Formula; Space group; System; Functional; Result
CrF2; P21/c; -; r2SCAN+U; "rms displacement at 298 K (Cr, a) 0.096 Å; rms displacement at 298 K (Cr, b) 0.102 Å; rms displacement at 298 K (Cr, c) 0.089 Å; rms displacement at 298 K (F, a) 0.119 Å; rms displacement at 298 K (F, b) 0.135 Å; rms displacement at 298 K (F, c) 0.120 Å"
scandium tungsten oxide ScWO4; No. 65; 600 K; r2SCAN+U; "lattice thermal conductivity 9.4 W/(m K); isotopically pure lattice thermal conductivity 9.4 W/(m K); lattice thermal conductivity in 100 nm grains 7.2 W/(m K); lattice thermal diffusivity 2.9 mm²/s; isochoric heat capacity 3.26 MJ/(m³ K); heat capacity weighted anharmonic linewidth percent of frequency 3.9"